DFT results

gaseous WF4Cl, name: chlorotetrafluorotungsten
functional: r2SCAN-D4//ωB97X-D3(BJ)
remark: not checked against measurements
vertical IP: 8.90 eV
adiabatic ionisation energy: 8.52 eV
EA_vert: 1.43 eV
adiabatic electron affinity E_ea: 2.26 eV
anion vertical electron detachment energy (VEDE): 2.80 eV

gaseous Ti(NH2)2, name: diamidotitanium
functional: ωB97M-V//ωB97X-D3(BJ)
remark: not checked against measurements
vertical IP: 6.45 eV
adiabatic ionisation energy: 6.32 eV
EA_vert: 0.34 eV
adiabatic electron affinity E_ea: 0.42 eV
anion vertical electron detachment energy (VEDE): 0.42 eV

gaseous CuCp(CNMe), name: (cyclopentadienyl)(methyl isocyanide)copper
functional: ωB97M-V//ωB97X-D3(BJ)
remark: not checked against measurements
vertical IP: 7.11 eV
adiabatic ionisation energy: 6.92 eV

gaseous VO(OH)3, name: trihydroxooxovanadium
functional: CCSD(T)//ωB97X-D3(BJ)
remark: not checked against measurements; spin-contaminated
vertical IP: 11.48 eV

gaseous RhS2, name: rhodium disulfide
functional: PBE0-D3(BJ)//ωB97X-D3(BJ)
remark: not checked against measurements; a ground state's spin is unsure; a species has a lower, rearranged form; lacks the spin-orbit correction
vertical IP: 8.96 eV
adiabatic electron affinity E_ea: 2.73 eV

gaseous RuCpMe(CO)2, name: dicarbonyl(cyclopentadienyl)(methyl)ruthenium
functional: ωB97M-V//ωB97X-D3(BJ)
remark: not checked against measurements
vertical IP: 8.21 eV
adiabatic ionisation energy: 7.70 eV
adiabatic electron affinity E_ea: 0.07 eV
anion vertical electron detachment energy (VEDE): 0.93 eV

gaseous Se(SMe)2, name: bis(methanethiolato)selenium
functional: ωB97M-V//ωB97X-D3(BJ)
remark: not checked against measurements
vertical IP: 8.61 eV
adiabatic ionisation energy: 8.05 eV
adiabatic electron affinity E_ea: 0.71 eV
anion vertical electron detachment energy (VEDE): 2.06 eV

gaseous GaF2Br, name: bromodifluorogallium
functional: B2GP-PLYP-D3(BJ)//ωB97X-D3(BJ)
vertical IP: 11.87 eV

gaseous TaF5(NCMe), name: (acetonitrile)pentafluorotantalum
functional: ωB97M-V//ωB97X-D3(BJ)
remark: not checked against measurements; probably too low, as the hole spreads too widely
vertical IP: 13.50 eV

gaseous TaOBr, name: bromooxotantalum
functional: B2GP-PLYP-D3(BJ)//ωB97X-D3(BJ)
remark: not checked against measurements; a ground state's spin is unsure
vertical IP: 7.95 eV
adiabatic ionisation energy: 7.72 eV
EA_vert: 1.75 eV
adiabatic electron affinity E_ea: 1.86 eV

gaseous TiF4(NHMe2), name: (dimethylamine)tetrafluorotitanium
functional: ωB97M-V//ωB97X-D3(BJ)
remark: not checked against measurements
vertical IP: 11.13 eV
adiabatic IE to a weakly bound cationic complex of fragments: 8.81 eV
EA_vert: 0.31 eV
adiabatic electron affinity E_ea: 1.25 eV
anion vertical electron detachment energy (VEDE): 2.08 eV

gaseous NF2Cl, name: chlorodifluoroamine
functional: CCSD(T)//ωB97X-D3(BJ)
vertical IP: 12.16 eV

gaseous Cu(OiPr), name: isopropoxocopper
functional: ωB97M-V//ωB97X-D3(BJ)
remark: not checked against measurements
vertical IP: 8.30 eV
adiabatic ionisation energy: 8.11 eV
EA_vert: 0.91 eV
adiabatic electron affinity E_ea: 1.00 eV
anion vertical electron detachment energy (VEDE): 1.10 eV

gaseous SiCl(OH)2, name: chlorodihydroxosilicon
functional: B2GP-PLYP-D3(BJ)//ωB97X-D3(BJ)
remark: not checked against measurements
vertical IP: 8.59 eV
adiabatic ionisation energy: 7.11 eV
EA_vert: 0.99 eV
adiabatic electron affinity E_ea: 1.95 eV
anion vertical electron detachment energy (VEDE): 3.18 eV

gaseous SnF, name: tin monofluoride
functional: r2SCAN-D4//ωB97X-D3(BJ)
remark: not checked against measurements
vertical IP: 7.39 eV
adiabatic ionisation energy: 7.34 eV
EA_vert: 1.16 eV
adiabatic electron affinity E_ea: 1.22 eV
anion vertical electron detachment energy (VEDE): 1.28 eV

gaseous CaH2, name: calcium dihydride
functional: B2GP-PLYP-D3(BJ)//ωB97X-D3(BJ)
remark: not checked against measurements
vertical IP: 7.93 eV
adiabatic ionization energy (rearranged cation): 5.64 eV
EA_vert: 0.10 eV
adiabatic electron affinity E_ea: 0.57 eV
anion vertical electron detachment energy (VEDE): 0.74 eV

gaseous SiPhF2, name: difluoro(phenyl)silicon
functional: ωB97M-V//ωB97X-D3(BJ)
remark: not checked against measurements
vertical IP: 8.24 eV
adiabatic ionisation energy: 6.96 eV
EA_vert: 1.25 eV
adiabatic electron affinity E_ea: 1.99 eV
anion vertical electron detachment energy (VEDE): 2.64 eV

gaseous ZnEt(OMe), name: ethyl(methoxo)zinc
functional: r2SCAN-D4//ωB97X-D3(BJ)
remark: not checked against measurements
vertical IP: 8.96 eV
adiabatic ionisation energy: 8.80 eV

gaseous AsH(NMe2), name: (dimethylamido)hydridoarsenic
functional: r2SCAN-D4//ωB97X-D3(BJ)
remark: not checked against measurements
vertical IP: 6.94 eV
adiabatic ionisation energy: 6.83 eV
EA_vert: 0.30 eV
adiabatic electron affinity E_ea: 0.83 eV
anion vertical electron detachment energy (VEDE): 1.15 eV

gaseous TaH2Cl2, name: dichlorodihydridotantalum
functional: CCSD(T)//ωB97X-D3(BJ)
remark: not checked against measurements
vertical IP: 7.92 eV
adiabatic ionisation energy: 7.73 eV
EA_vert: 1.03 eV
adiabatic electron affinity E_ea: 1.36 eV
anion vertical electron detachment energy (VEDE): 1.75 eV

gaseous Sn(nBu)Cl3, name: butyltrichlorotin
functional: r2SCAN-D4//ωB97X-D3(BJ)
remark: not checked against measurements
vertical IP: 9.98 eV
adiabatic ionisation energy: 9.45 eV
EA_vert: 0.32 eV
adiabatic electron affinity E_ea: 1.85 eV
anion vertical electron detachment energy (VEDE): 3.13 eV

gaseous SiH3(OMe), name: methoxysilane
functional: B2GP-PLYP-D3(BJ)//ωB97X-D3(BJ)
remark: not checked against measurements
vertical IP: 10.80 eV
adiabatic ionisation energy: 10.20 eV

gaseous GeMe(OMe), name: methoxo(methyl)germanium
functional: r2SCAN-D4//ωB97X-D3(BJ)
remark: not checked against measurements
vertical IP: 8.42 eV
adiabatic ionisation energy: 8.07 eV
EA_vert: 0.31 eV
adiabatic electron affinity E_ea: 0.51 eV
anion vertical electron detachment energy (VEDE): 0.64 eV

gaseous SiH3(OH), name: silanol
functional: CCSD(T)//ωB97X-D3(BJ)
remark: not checked against measurements
vertical IP: 11.69 eV
adiabatic ionisation energy: 10.97 eV